First-principles data

Calculations on tetragonal Cs2YbCl4(100) (space group I4/mmm, #139) (5.3 Å thick film) with HISS yield an ionization potential of 4.52 eV. Calculations on the (0001) surface of Bi2Se3 (space group R-3c) (9.7 Å film) with r2SCAN yield an ionization potential of 4.92 eV. Calculations on a free-standing 2D crystal of monoclinic PdP2S6 (space group C2, #5) (3 monolayers) with v2-sregTM yield an ionization potential of 6.26 eV. With r2SCAN+D3(BJ), we obtain for a (100) slab of monoclinic BiBO3 (bismuth orthoborate) (space group P2_1/c, #14) (12.4 Å thick film) an ionization potential of 5.94 eV. Calculations on a sheet of LiSnBr3 with PBEsol yield an ionization potential of 6.32 eV. Calculations on monoclinic Ag2GeS3(001) (space group P2_1/c, #14) (11.7 Å thick film) with PBEsol yield an ionization potential of 5.48 eV. With LDA, we obtain for the (11-20) surface of KNaTeBr6 (space group P312) (14.7 Å film) an ionization potential of 6.09 eV. With HISS, we obtain for orthorhombic MgHg2Te3(100) (space group Cmc2_1, #36) (20.6 Å thick film) an ionization potential of 5.96 eV. With rev-vdW-DF2, we obtain for a sheet of W2S3Te (space group P2/m) (3 layers) (remark: doubtful) an ionization potential of 4.25 eV. Calculations on orthorhombic CdZnS2(110) (space group Pmn2_1, #31) (13.7 Å thick film) with r2SCAN yield an ionization potential of 6.18 eV. With HSE06, we obtain for orthorhombic RbNa2AuO2(001) (space group Pnnm, #58) (10.1 Å thick film) an ionization potential of 3.80 eV. Calculations on a sheet of HfZrS2Se2 (space group C2/m) (1 layer) with HSE06+D3(BJ) yield an ionization potential of 6.48 eV. Calculations on orthorhombic BaMgS2(001) (space group Pmmn, #59) (9.4 Å thick film) with HSE06 yield an ionization potential of 4.99 eV. With PBEsol, we obtain for rhombohedral K2MnGeF6(10-10) (space group R-3, #148) (5.2 Å thick film) an ionization potential of 3.02 eV. With LDA, we obtain for a free-standing 2D crystal of Zr3S2Se4 an ionization potential of 6.00 eV. With HLE16, we obtain for the (010) surface of Ga2AlAs3 (space group Cc) (10.4 Å film) an ionization potential of 6.41 eV. Calculations on rhombohedral CuHfNS(11-20) (space group R-3m, #166) (7.2 Å thick film) with HSE12 yield an ionization potential of 6.13 eV. Calculations on tetragonal BaCaAsF(101) (space group P4/nmm, #129) (8.4 Å thick film) with r2SCAN (remark: doubtful: the cells may differ in a second way, such as a distortion that only some of them made, so their differences needn't come from the stated change) yield an ionization potential of 3.47 eV. With rVV10, we obtain for a free-standing 2D crystal of monoclinic HfPt2S2Se4 (space group C2/m, #12) (1 monolayer) an ionization potential of 5.69 eV. Calculations on monoclinic MgCdSeTe(010) (space group Cc, #9) (4.4 Å thick film) with r2SCAN yield an ionization potential of 6.12 eV. With PBEsol, we obtain for cubic Sc2CrH6(111) (space group Fm-3m, #225) (7.5 Å thick film) an ionization potential of 3.10 eV. With LDA, we obtain for the (010) surface of K2BC3N3 (space group Fdd2) (10.0 Å film) an ionization potential of 3.97 eV. Calculations on hexagonal NbCuSe2(11-20) (space group P6_3mc, #186) (8.8 Å thick film) with r2SCAN yield an ionization potential of 4.50 eV. With TPSS, we obtain for orthorhombic AgHS(110) (space group Ama2, #40) (10.8 Å thick film) an ionization potential of 5.30 eV. Calculations on rhombohedral SrPuO4(11-20) (space group R-3m, #166) (7.8 Å thick film) with LDA+U yield an ionization potential of 4.90 eV. With PBEsol, we obtain for trigonal Hg2Zn2S3Te(11-20) (space group P3m1, #156) (4.0 Å thick film) an ionization potential of 5.69 eV. With PBEsol, we obtain for a free-standing 2D crystal of GeRhTe3 an ionization potential of 4.86 eV. With HSE06+D3(BJ), we obtain for a free-standing 2D crystal of monoclinic InSb3S6 (space group P2_1/m, #11) (2 monolayers) (remark: doubtful: the cells may differ in a second way, such as a distortion that only some of them made, so their differences needn't come from the stated change) an ionization potential of 5.75 eV. With r2SCAN+D4, we obtain for a free-standing 2D crystal of trigonal In3SeF7 (space group P3m1, #156) (2 monolayers) (remark: doubtful) an ionization potential of 7.62 eV. With HISS, we obtain for monoclinic RbTlS(110) (space group C2/m, #12) (12.6 Å thick film) an ionization potential of 4.16 eV. With optB88-vdW, we obtain for the (100) surface of Pb3Sn2S4Se (space group I4mm) (4.2 Å film) an ionization potential of 4.76 eV. Calculations on a free-standing 2D crystal of rhombohedral ScBr3 (scandium(III) bromide) (space group R-3, #148) (4 monolayers) with HSE12 yield an ionization potential of 8.24 eV.